{"formula": "Al2Ga2P3As", "sg": "Pm", "case": "+0.8% uniaxial strain along [100]", "xc": "PBE", "calculated lowest direct bandgap [eV]": 1.417}